Calculated properties

- In2GaAlSe6 (C2/c): r2SCAN+rVV10 theoretical band gap 1.02 eV